Calculated properties

We ran RPBE on the Mn_4 cluster on the bare CoSi<sub>2</sub>(111) surface, Si-Co-Si trilayer termination (not reacted with the substrate) (remark: the same calculation in r2SCAN+rVV10 missed its lab check; the flat form isn't level) and found that its heaped or upright minus flat-lying energy difference is 3.63 eV. When Rh<sub>2</sub>Si (Pnma, no. 62) (structure type Co<sub>2</sub>Si, cell edges c > a > b) is calculated with r²SCAN, the Bader charge of Rh on the site beside 5 Si and 8 Rh is -0.39 e, the Si Bader charge in its SiRh_9 coordination unit is 1.05 e and the Bader charge of Rh on the site beside 4 Si and 8 Rh is -0.66 e. We ran PBEsol on diffusive transport of iridium along the Rh(111)/TiN(111) coincidence interface (TiN terminated by Ti) (domain-matched at 16:13 surface unit cells, 13.9° twist, TiN carrying strains of -0.4% and -0.4%) (remark: the same calculation in r2SCAN missed its lab check; an idealized interface) and found that its relative stability of substitutional Ir (energy above the lowest-energy Ir state there) is 0.00 eV. When the Os<sub>Hf</sub> defect in monoclinic HfO<sub>2</sub> (charge 0, spin 1, about C1 symmetry, nucleus: O with 1 Os at 1.94 Å and 2 Hf at 2.06 to 2.17 Å, 1.94 Å from the atom with the most spin) is calculated with HSE06, the site-projected net spin of p character (PAW sphere) is 0.066 electrons. We ran r²SCAN on Ga at the coincidence interface of Cu(111) with N-terminated WC-type TaN(0001) (substituting on the most open Cu site, one solute atom per 0.66 nm², matched at 4:3 surface cells, rotated by 30°, TaN strained by -0.6% and -0.6%) (remark: not checked against measurements; an idealized interface, with no sites tried inside the TaN) and found that its segregation energy relative to a substitutional site in bulk Cu (negative = favorable segregation) is 0.05 eV. When the (Te<sub>Si</sub> + Se<sub>Si</sub>) complex in c-Si (charge +1, spin 1/2, about C3v symmetry, nucleus: Si with 4 Si at 2.34 to 2.36 Å, 5.79 Å from the atom with the most spin, mean of 3 alike) is calculated with r²SCAN on HSE06 geometries (remark: probably depends on the cell's size; sensitive to the k-mesh), the Voronoi spin population of the atom is 0.005 electrons. When an O atom (bonded to 2 In and 1 Zn; 2.99 Å from the defect) at an O vacancy with one H 4.0 Å away (charge -1; as H on metal; the missing O was bonded to 2 In and 2 Zn; the metals nearest to the vacant site are Ga at 1.6 Å, In at 1.6 Å, Zn at 2.1 Å, Ga at 3.2 Å and Zn at 3.4 Å) in amorphous In-Ga-Zn oxide (In:Ga:Zn = 3:1:1) is calculated with HSE06 on r²SCAN geometries (remark: such values missed their lab check; a learned potential made the glass; it may ionize in a larger cell; metals trap two of the electrons, and in HSE06 such forms are almost never as stable as charge +1; the sign means little, as η is near 1), the oxygen-17 quadrupolar coupling C_Q is 3.40 MHz. When the (Sn<sub>Si</sub> + S<sub>O</sub>) complex in quartz (SiO<sub>2</sub>) (P3<sub>2</sub>21, no. 154) (overall spin moment 1 μB when the defect charge is +3, 0 μB when it is +2, metastable arrangement when it is +2) is calculated with DD-r²SCAN (remark: it has rearranged away from the named sites; one charge is never the lowest (negative U); an unsure charge correction; such values missed their lab check), the Franck–Condon energy E<sub>FC</sub> in final charge state +3, from the ground-state geometry of initial charge state +2 is 1.68 eV, the HR factor, q = +3, starting at the q = +2 geometry is 65, the effective phonon frequency ħΩ for charge state +3 in the +3/+2 configuration coordinate diagram is 22 meV, the Franck–Condon energy E<sub>FC</sub> in final charge state +2, from the ground-state geometry of initial charge state +3 is 1.58 eV, the HR factor, q = +2, starting at the q = +3 geometry is 64 and the effective phonon frequency ħΩ for charge state +2 in the +3/+2 configuration coordinate diagram is 20 meV. We ran LAK ΔSCF on r²SCAN geometries on a Zn atom (neighbours O at 1.91, 2.00, 2.07 and 2.41 Å; H at 1.65 Å; nearest metal Zn at 2.86 Å; 1.65 Å from the defect) at an O vacancy with one H 3.7 Å away (charge -1; as H on metal; the missing O was bonded to 4 Zn; the metals nearest to the vacant site are Zn at 1.3 Å, Zn at 1.7 Å, Zn at 1.7 Å, Zn at 2.8 Å and In at 3.3 Å) in a-In-Zn-O (cation ratio In:Zn = 1:3) (remark: not checked against measurements; a learned potential made the glass; it may ionize in a larger cell; metals trap two of the electrons, and in HSE06 such forms are almost never as stable as charge +1; includes a lasting rearrangement of the glass; without the cell's charged background, about 0.2 eV higher per unit of positive charge) and found that its core-electron binding energy shift ΔCEBE of Zn 2p from the Zn mean in the defect-free film is -0.30 eV. When vanadium replacing Si neighboring a Si antisite on the C site in 4H-SiC (4H polytype, charge 0, spin 1/2, on the quasi-cubic site of C and the quasi-cubic site of Si, about C1 symmetry, nucleus: Si with 3 C at 1.88 to 1.89 Å and 1 Si at 2.19 Å, 3.77 Å from the atom with the most spin) is calculated with HSE06 (remark: the isotropic part lacks core polarization), the isotropic ²⁹Si hyperfine parameter A<sub>iso</sub> is -15.7 MHz and the anisotropic part b of the silicon-29 hyperfine interaction (where A∥ = a + 2b) is -1.50 MHz. When thermal ALD of Ni2Al3 on Al-terminated Ni2Al3(10-11) from Ni(EtCp)2, then Al(CH3)3 (doses: 10 Pa for 2 s then 100 Pa for 10 s, with 5 s purges) is calculated with a mean-field microkinetic model on RPBE//rev-vdW-DF2 (worse than guessing on published processes) (remark: this model missed its lab check; the model has no sink for the precursor's carbon, so any that stays limits growth; saturation is unsure, as dense layers rebuild the surface; no growth of Ni2Al3, with solid C favoured; that may be false, as this functional puts deposition too far uphill; the co-reactant alone keeps depositing its own metal), the net Al deposition per ALD cycle at 300 °C is 0.36 atoms/nm² and the net Ni deposition per ALD cycle at 300 °C is 0.00 atoms/nm². When the reaction Mn* + PF3(g) → Mn(PF3)* at a top Mn atom (originally bonded to 5 Cl) on MnCl2(10-14) (1.58 nm² cell) is calculated with HSE06-D3(BJ)//r²SCAN+rVV10 (remark: not checked against measurements), the energy change on ligand uptake is -0.45 eV. We ran r²SCAN on a Zn atom (bonded to 4 O at 1.90 to 2.12 Å) in amorphous In-Ga-Zn-O (In:Ga:Zn = 3:2:1) (defect-free, melt-quenched sample 4) (remark: such values missed their lab check; a learned potential made the glass) and found that its ⁶⁷Zn C_Q is 26.4 MHz and its η<sub>Q</sub> is 0.78. We ran RPBE//rev-vdW-DF2 on Rh(CH<sub>2</sub>CHCH<sub>2</sub>)(CO)<sub>2</sub> adsorbed on H-precovered Rh(211) with 11.2 H atoms per nm² (1.07 nm² of surface per periodic cell) (remark: the same calculation in rev-vdW-DF2 missed its lab check on clean surfaces) and found that its binding energy to the surface (negative if bound) is -1.12 eV. When the aqueous cleavage of the Si-O bond of Si(OH)2F-OSi(OH)3 (a cluster model of SiO2) by H3PO4 (3 further explicit waters, etchant at 1 mol/L, associative path) is calculated with r²SCAN-D4/SMD//B3LYP-D4 (remark: this method missed its lab check), the effective activation Gibbs energy at 25 °C (maximum rise above the lowest preceding minimum, reactants included) is 54.2 kJ/mol and the log10 of the reaction rate per bond in 1/s from the Eyring equation at 25 °C with 1 M etchant is 3.3. When the etch step (*O)Si(OH)3 + H2O(g) + H2O(g) → *OH + H2O(g) + Si(OH)4(g) (H2O breaking the last Si-O back bond, with a second H2O as the proton's relay; once the site has reacted with 2 H2O) on amorphous Si<sub>2</sub>N<sub>2</sub>O surface bearing 1.7 NH<sub>2</sub> groups, 3.4 OH groups and 3.4 NH groups per square nanometer (at the Si atom initially coordinated to four O atoms at 1.62, 1.63, 1.63 and 1.68 Å, breaking the 1.68 Å bond, 1.18 nm² supercell) is calculated with RPBE//r²SCAN+rVV10 (remark: r2SCAN+rVV10 missed its lab check on barriers; a higher saddle may lie on the way; its edge-sharing tetrahedra may be unusually reactive; one patch of a glass that a learned potential made; one site of one small amorphous model; the saddle covers only a later part of the step; the surface is metastable, as it has a lower form), the E<sub>a</sub> (from the adsorbed state) is 1.55 eV and the E(TS) − E(separated reactants) is 0.86 eV.